| crystal | space group | system | theory | remark | result |
|---|---|---|---|---|---|
| silicon nitride wet-etch step in which aqueous HF with acetic acid breaks the Si-N bond of the model cluster Si(NH₂)₃-NH₂ | - | 3 further explicit waters, etchant at 1 mol/L, its parts already together, associative path | r²SCAN-D4/SMD//B3LYP-D4 | this method missed its lab check | relative Gibbs energy of TS5 (H transfer, 25 °C, separated reactants = 0) -66.2 kJ mol⁻¹; free-energy difference at 25 °C (fifth intermediate, an adduct, minus separated reactants) -118.6 kJ mol⁻¹; free-energy change at 25 °C on going from the separated reactants to the sixth transition state (cleavage of the Si-N bond) -79.7 kJ mol⁻¹; product-complex free energy at 25 °C, referenced to the free reactants -135.2 kJ mol⁻¹ |
| Al(hfac)(CH3) adsorbed on Rh(211) | - | hfac: hexafluoroacetylacetonate | rev-vdW-DF2 | - | net Bader charge of the adsorbate 0.27 e; adsorption-induced work function change at a coverage of one adsorbate per 1.78 nm² 0.13 eV; highest unscaled harmonic adsorbate frequency ω_max 3098 1/cm |
| gallium-doped wurtzite Al₀.₇₅Sc₀.₂₅N (16.7% of cation sites) | - | (0001) film at -2% biaxial strain, one quasi-random Al28Sc12Ga8N48 cell, uniform polarization reversal through the layered hexagonal structure | DFT-LDA | not checked against measurements | ferroelectric switching energy barrier 452.7 meV per formula unit; energy of the switched state relative to the initial state, with the dopant sites unchanged 4.1 meV per formula unit |
| beta-Si₃N₄ | P6₃/m, hexagonal | gallium on the silicon site (GaSi) | DD-RSH-CAM | - | shortest Ga–N bond length, q = 0 1.85 angstrom; Ga dopant offset from the lattice site at q = 0 0.11 angstrom; shortest Ga–N bond length, q = -1 1.88 angstrom; Ga dopant offset from the lattice site at q = -1 0.04 angstrom |
| the gas-phase reaction Bi(OH) → Bi + OH | - | - | a collision-limit estimate on r²SCAN-D4//PBE0-D3(BJ) | not checked against measurements | log10 of the upper-bound first-order rate constant (s⁻¹) in the high-pressure limit at 200 °C -13.8; log10 of the upper-bound first-order rate constant (s⁻¹) in the high-pressure limit at 300 °C -8.7; log10 of the upper-bound first-order rate constant (s⁻¹) in the high-pressure limit at 400 °C -5.2 |
| gaseous Ni(CO)3(thf) | - | name: tricarbonyl(tetrahydrofuran)nickel | ωB97M-V//ωB97X-D3(BJ) | - | contribution of nickel 3d atomic orbitals to the molecular orbital that loses an electron on vertical ionization 78 %; contribution of carbon 2p atomic orbitals to the molecular orbital that loses an electron on vertical ionization 8 %; contribution of oxygen 2p atomic orbitals to the molecular orbital that loses an electron on vertical ionization 8 %; √⟨r²⟩ of the orbital emptied upon vertical ionization 1.2 angstrom |
| gaseous HfCl3I | - | name: trichloroiodohafnium | ωB97M-V//ωB97X-D3(BJ) | - | contribution of iodine 5p atomic orbitals to the molecular orbital that loses an electron on vertical ionization 87 %; contribution of chlorine 3p atomic orbitals to the molecular orbital that loses an electron on vertical ionization 8 %; contribution of hafnium 5d atomic orbitals to the molecular orbital that loses an electron on vertical ionization 5 %; √⟨r²⟩ of the orbital emptied upon vertical ionization 1.8 angstrom |
| the gas-phase ion-pair formation e⁻ + RuH4 → RuH3⁺ (rearranged) + H⁻ + e⁻ | - | - | B2GP-PLYP-D3(BJ)//ωB97X-D3(BJ) | not checked against measurements | 0 K thermochemical limit for the reaction 10.17 eV |
| an adlayer of CH on Si-terminated HfSi(210) (axes b < c < a) | - | 1.07 nm² cell | rev-vdW-DF2 | - | work function for an areal density of 0.9 adsorbates per nm² 4.41 eV; q_Bader per adsorbate (average, 0.9 nm⁻²) -1.54 e; work function for an areal density of 3.7 adsorbates per nm² 4.36 eV; q_Bader per adsorbate (average, 3.7 nm⁻²) -1.54 e; work function for an areal density of 5.6 adsorbates per nm² 4.23 eV; q_Bader per adsorbate (average, 5.6 nm⁻²) -1.55 e |
| gas-phase dissociative electron attachment e⁻ + AuMe(CO) → AuMe⁻ + CO | - | - | r²SCAN-D4//ωB97X-D3(BJ) | not checked against measurements | 0 K thermochemical limit for the reaction 1.03 eV |
| oxygen vacancy in amorphous indium–zinc oxide (In:Zn atomic ratio 2:1) | - | 168-atom sample no. 6, Fermi level at the conduction band minimum, against ½O2 | HSE06 (relaxed in HSE06) | a learned potential made the glass; not checked against measurements | min. E_f over sites (charge state +2) 1.64 eV; min. E_f over sites (charge state 0) 2.28 eV |
| monoclinic ZrO₂ | P2₁/c, monoclinic | copper on the zirconium site (CuZr), in its lowest form at each charge | hybrid DFT (HSE06) | the spin is unsure; not checked against measurements | relaxation volume for q = -1, EF at the VBM -0.8 Å^3; relaxation volume (charge state -1, electron reservoir at the CBM) -0.2 Å^3; strain derivative of the defect formation energy, dE_f/dε, for biaxial tension in the (001) plane, q = -1, EF at the VBM -38 meV/%; strain derivative of the defect formation energy under uniaxial tension along [100], charge state -1, Fermi level at the VBM -2 meV/% |